Calculated properties

| Formula | Space group | Case | Functional | Remark | Net spin moment of the cell [μB] | Largest spin moment on one atom [μB] |
|---|---|---|---|---|---|---|
| tetragonal K2Mg2AsBi | #99 | Cu_{Mg} center, site fraction 1/8 | LDA | doubtful | 0.181 | 0.031 |
| hexagonal perovskite Ba5Nb4O15 | - | Sc_{Nb} center (3-fold site), site fraction 1/4 | PBEsol | - | 2 | 0.584 |
| monoclinic ordered Hg0.6Zn0.4Se | #8 | Ag_{Hg} center (site 2 of 3), site fraction 1/9 | HSE06 | doubtful | 0.000 | 0.000 |
| CaSiO3-walstromite | - | Sb_{Si} center (site 1 of 3), site fraction 1/6 | PBEsol | - | 1 | 0.199 |